{"compound": "Y2Pd2In", "space_group": "P4/mbm", "method": "DFT-r2SCAN", "rms displacement at 298 K (Y, c) [Å]": 0.085, "rms displacement at 298 K (Y, perpendicular to c) [Å]": 0.098, "rms displacement at 298 K (Pd, c) [Å]": 0.107, "rms displacement at 298 K (Pd, perpendicular to c) [Å]": 0.101, "rms displacement at 298 K (In, c) [Å]": 0.133, "rms displacement at 298 K (In, perpendicular to c) [Å]": 0.094}
{"compound": "strontium lutetium oxide", "space_group": "Pnma", "system": "300 K", "method": "DFT-r2SCAN", "lattice thermal conductivity within one 100 nm grain (a) [W/(m K)]": 2.7, "lattice thermal conductivity within one 100 nm grain (b) [W/(m K)]": 7.3, "lattice thermal conductivity within one 100 nm grain (c) [W/(m K)]": 2.5}
{"compound": "BaTi4(PO4)6", "space_group": "R-3", "system": "holes", "method": "HSE06 + SOC", "remark": "The holes are so heavy that they may hop rather than move in bands, which the calculation assumes", "highest power factor over relaxation time (300 K) [×10¹⁰ W/(m K² s)]": 4.6, "highest power factor over relaxation time (600 K) [×10¹⁰ W/(m K² s)]": 4.9, "highest power factor over relaxation time (900 K) [×10¹⁰ W/(m K² s)]": 5.3}
{"compound": "green phase BaHo2CuO5", "system": "300 K", "method": "DFT-r2SCAN", "lattice thermal conductivity [W/(m K)]": 4.5, "isotopically pure lattice thermal conductivity [W/(m K)]": 4.5, "lattice thermal conductivity in 100 nm grains [W/(m K)]": 2.9, "lattice thermal diffusivity [mm²/s]": 1.7, "isochoric heat capacity [MJ/(m³ K)]": 2.58, "heat capacity weighted anharmonic linewidth percent of frequency": 2.1}
{"compound": "TlMnF4", "space_group": "C2/c", "system": "at 300 K", "method": "r²SCAN+U", "lattice thermal conductivity within one 100 nm grain (a) [W/(m K)]": 0.65, "lattice thermal conductivity within one 100 nm grain (b) [W/(m K)]": 0.91, "lattice thermal conductivity within one 100 nm grain (c) [W/(m K)]": 0.96}
{"compound": "GST124", "space_group": "Pbam", "system": "electrons", "method": "HSE06 + SOC", "Seebeck coefficient at 600 K (doping 1e+18 per cm³) [μV/K]": -150, "Seebeck coefficient at 600 K (doping 1e+19 per cm³) [μV/K]": -318, "Seebeck coefficient at 600 K (doping 1e+20 per cm³) [μV/K]": -170, "Seebeck coefficient at 600 K (doping 1e+21 per cm³) [μV/K]": -68}
{"compound": "BaAl4O7", "space_group": "C2/c", "system": "holes", "method": "r²SCAN + SOC", "highest power factor over relaxation time (300 K) [×10¹⁰ W/(m K² s)]": 15, "highest power factor over relaxation time (600 K) [×10¹⁰ W/(m K² s)]": 20, "highest power factor over relaxation time (900 K) [×10¹⁰ W/(m K² s)]": 24}
{"compound": "NiCoMnF6", "space_group": "P42nm", "method": "r²SCAN+U", "energy above hull [meV/atom]": 3, "density [g/cm³]": 4.42}
{"compound": "strontium stannate", "space_group": "R-3", "method": "DFT-r2SCAN", "energy of formation [eV per atom]": -2.4}
{"compound": "NaSr3BiO6", "space_group": "R-3c", "method": "DFT-r2SCAN", "strongest infrared line [cm-1]": 523, "strongest infrared line's intensity [km/mol]": 1016, "total infrared intensity [km/mol]": 6236, "highest polar longitudinal frequency [cm-1]": 594}
{"compound": "SrHo2S4", "space_group": "Pnma", "method": "DFT-r2SCAN", "rms displacement at 298 K (Sr, a) [Å]": 0.109, "rms displacement at 298 K (Sr, b) [Å]": 0.089, "rms displacement at 298 K (Sr, c) [Å]": 0.100, "rms displacement at 298 K (Ho, a) [Å]": 0.090, "rms displacement at 298 K (Ho, b) [Å]": 0.078, "rms displacement at 298 K (Ho, c) [Å]": 0.084}
{"compound": "Ta4Ir5Sb5", "space_group": "I-4", "method": "DFT-r2SCAN", "elastic constant (C11) [GPa]": 254, "elastic constant (C12) [GPa]": 128, "elastic constant (C13) [GPa]": 136, "elastic constant (C33) [GPa]": 257, "elastic constant (C44) [GPa]": 80.7, "elastic constant (C66) [GPa]": 68.1}